| crystal | symmetry | case | method | remark | result |
|---|---|---|---|---|---|
| Ba2CaAl2P4 | C2/m | Mg on Al's site, in the growth that favours it most | r²SCAN+rVV10 with HSE06 band edges | - | defect formation energy at mid-gap 0.29 eV |
| CoPtO2 | R-3m | (01-12) surface, ending in O over CoPt | r²SCAN+U | - | work function Φ 4.99 eV |
| orthorhombic Ga1 O4 V1 | No. 63 | N_{O}, site 8g at 0.23 0.98 0.25 | r²SCAN with HSE06 band edges | further charges may be stable | zero-phonon energy for electron capture at a centre of charge 0 2.47 eV; Franck–Condon relaxation energy on electron trapping by the 0 charge state 0.82 eV; ⟨ħω⟩ (e⁻ capture, initial q = 0) 74 meV; S (Huang–Rhys, lower bound) for e⁻ capture at q = 0 11.2; classical nonradiative multiphonon (NMP) barrier for electron capture in charge state 0 0.83 eV; peak emission energy E_em for electron capture at charge 0 (if radiative) 1.65 eV |
| trigonal Ca1 O6 Sn1 Te1 | No. 163 | - | r²SCAN | - | calculated band gap 3.48 eV |
| trigonal Fe2 O9 Ru1 Sr3 | No. 164 | - | r²SCAN | - | volume 11.8 A^3/atom |
| 3R-GaSe | - | F_{Se}, site 3a at 0 0 0.29 | HSE06 | - | (1+/0) defect level above the top of the valence band 0.87 eV; (1+/0) defect level below the bottom of the conduction band 0.96 eV; (0/1-) defect level above the top of the valence band 0.90 eV; (0/1-) defect level below the bottom of the conduction band 0.93 eV |
| orthorhombic Au3 Hf1(010) | No. 59 | top layer 2 Au, then HfAu and, on the other side, top layer HfAu, then 2 Au | r²SCAN | - | mean surface energy γ 1.55 J/m2; tensile surface stress averaged over both faces and all in-plane directions 0.7 N/m |
| monoclinic La1 O6 Y3 | No. 5 | La_{Y}, site 4c at 0.24 0.28 0.74 | r²SCAN with HSE06 band edges | - | (0/1-) defect level above the top of the valence band 4.86 eV; (0/1-) defect level below the bottom of the conduction band 0.33 eV |